Computed values

## C3H10Cl2N2Pt [No. 57]
r²SCAN+rVV10 results
mean Bader charge (N): -1.06 e
mean Bader charge (H): 0.20 e
mean Bader charge (Pt): 0.64 e
mean Bader charge (C): 0.21 e
mean Bader charge (Cl): -0.58 e

## Mg2PtBi [P4/mmm]
r²SCAN results
states at the Fermi level per eV per atom of its element (Pt 5d): 0.26
states at the Fermi level per eV per atom of its element (Bi 6s): 0.033
states at the Fermi level per eV per atom of its element (Bi 6p): 0.44

## BaSr2 [No. 166]
r²SCAN results
permittivity at 633 nm (ε1): -4.6
permittivity at 633 nm (ε2): 9.1

## Ba4AuI2Cl [P2/m]
HSE results
calculated band gap: 0.00 eV

## Ti2PtP2 [P63/mmc]
r²SCAN results
resistivity times mean free path along worst axis: 28.7 ×10⁻¹⁶ Ω m²

## CuSbAs2 [No. 122]
r²SCAN+rVV10 results
colour CIELAB (L*): 73
colour CIELAB (a*): 0.00
colour CIELAB (b*): -1
colour CIELAB (C*): 1

## Zr6C2ON3 [No. 12]
r²SCAN results
electrons per atom (filled shells, N 2p): 4.1
band centre from the Fermi level (filled shells, N 2p): -5.14 eV

## Sr2Co2Ge2C [No. 12]
r²SCAN results
elastic constant (C44): 43.5 GPa
elastic constant (C55): 35.1 GPa
elastic constant (C66): 35.8 GPa
elastic constant (C15): -3.1 GPa
elastic constant (C25): 12.1 GPa
elastic constant (C35): -19.3 GPa

## TlMn3(BO3)4 [C2]
r²SCAN+U results
calculated band gap: 0.78 eV

## AlCl2F [No. 71]
r²SCAN+rVV10 results
hole mass (along b): 0.85 m_e
hole mass (along a): 3.7 m_e
hole mass (along c): 11 m_e

## Sc2MgIr2 [No. 71]
r²SCAN results
states at the Fermi level per eV per atom of its element (Sc 3d): 0.54
states at the Fermi level per eV per atom of its element (Ir 5d): 0.33

## Rh4SnAs3 [No. 44]
r²SCAN results
states at the Fermi level per eV per atom of its element (Rh 4d): 0.43
states at the Fermi level per eV per atom of its element (Sn 5s): 0.036
states at the Fermi level per eV per atom of its element (Sn 5p): 0.27
states at the Fermi level per eV per atom of its element (As 4s): 0.039
states at the Fermi level per eV per atom of its element (As 4p): 0.20

## Y2Ni2In [No. 127]
r²SCAN results
absorption of a small sphere in water (400 to 700 nm): 18 μm²/μm³
absorption of a small sphere in water (700 to 1350 nm): 5.5 μm²/μm³

## Ba2EuTaO6 [R-3]
r²SCAN results
magnetisation: 0.45 T

## TiVW6 [No. 123]
r²SCAN results
mean Bader basin volume (Ti): 9.3 Å³
mean Bader basin volume (V): 10.1 Å³
mean Bader basin volume (W): 17.4 Å³

## TiRhP [No. 62]
r²SCAN results
electrons per atom (filled shells, Ti 3d): 3.0
band centre from the Fermi level (filled shells, Ti 3d): -2.31 eV
electrons per atom (filled shells, Rh 4d): 8.2
band centre from the Fermi level (filled shells, Rh 4d): -3.51 eV
electrons per atom (filled shells, P 3p): 3.7
band centre from the Fermi level (filled shells, P 3p): -5.17 eV

## La2YCoIn [No. 123]
r²SCAN results
interband ε2 (3 eV): 12
interband ε2 (5 eV): 7.5

## Y4CuGa [No. 15]
r²SCAN results
mean Bader basin volume (Y): 22.8 Å³
mean Bader basin volume (Cu): 30.0 Å³
mean Bader basin volume (Ga): 39.3 Å³

## KPdF6 [No. 166]
r²SCAN results
bulk modulus: 25 GPa

## Na2BiIO6 [No. 14]
r²SCAN shifted to the HSE06 gap results
refractive index at 589 nm (at 21° from a): 2.16
refractive index at 589 nm (at 56° from c): 2.17
refractive index at 589 nm (along b): 2.18

## Fe(SO4)F [No. 2]
r²SCAN+U results
elastic constant (C11): 129 GPa
elastic constant (C12): 20.9 GPa
elastic constant (C13): 38.2 GPa
elastic constant (C22): 103 GPa
elastic constant (C23): 27.4 GPa
elastic constant (C33): 132 GPa

## Mg2AgAu3 [No. 123]
r²SCAN results
colour CIELAB (L*): 94
colour CIELAB (a*): 0.00
colour CIELAB (b*): 3
colour CIELAB (C*): 3

## YbAmO4 [No. 166]
r²SCAN results
mean interband ε2 from 800 to 2500 nm: 7.8

## Ba2Zn [No. 139]
r²SCAN+rVV10 results
mean Bader charge (Ba): 0.75 e
mean Bader charge (Zn): -1.49 e